Computed values

Compound  Symmetry  Case  Theory  Surface energy σ [J m⁻²]
Sn5Sr2Li3(001) surface  Ibam  -  r2SCAN meta-GGA  0.58
ThMn12-type titanium beryllide(210) surface  -  -  r2SCAN meta-GGA  2.64
Sc4ZnN3(0001) surface  P63/mmc  -  r2SCAN meta-GGA  1.32
InAu6Mg3(010) surface  P21/m  -  GGA-PBEsol  0.87
Ga3Ca2(001) surface  Immm  -  r2SCAN meta-GGA  0.86
TaGe(110) surface  Pnma  -  r2SCAN meta-GGA  0.96
AcSiSe3(011) surface  P21/c  -  r2SCAN+rVV10  0.51
InTm3N(111) surface  Pm-3m  -  r2SCAN meta-GGA  1.56
Rb3GeTe3  C2/c  (11-1) surface  r2SCAN+rVV10  0.29
ZnCdSe2(100) surface  P-4m2  -  r2SCAN+rVV10  0.51
AlAg3Mg4(321) surface  Im-3m  -  r2SCAN meta-GGA  0.95
Cu2HfSn  P63/mmc  (11-21) surface  r2SCAN meta-GGA  1.53
HfZr2O  C2/c  (33-1) surface  DFT-LDA  2.18
lanthanum tantalate (LaTaO4)  P4/nbm  (212) face  r2SCAN meta-GGA  0.95
AlAgPd2(331) surface  Fm-3m  -  r2SCAN meta-GGA  1.36
CdZr3O(131) surface  Cmcm  -  r2SCAN meta-GGA  1.70
Zn3HgSe4(010) surface  Pmn21  -  r2SCAN+rVV10  0.41
Zn2BaO3(110) surface  Immm  -  r2SCAN+rVV10  1.13
In2SnTe  I-42d  (111) surface  r2SCAN meta-GGA  0.46
LiSb3O4I2  Amm2  (001) surface  r2SCAN+rVV10  0.36
dolomite-type MgSnB2O6(10-17) surface  -  -  r2SCAN+rVV10  1.34
FeAsSe(11-1) surface  P21/c  non-spin-polarized  r2SCAN meta-GGA  1.22
IrLa3Ge2(101) surface  Pnma  -  GGA-PBEsol  0.75
Zr2Pa(111) surface  Cmcm  -  r2SCAN+rVV10  2.06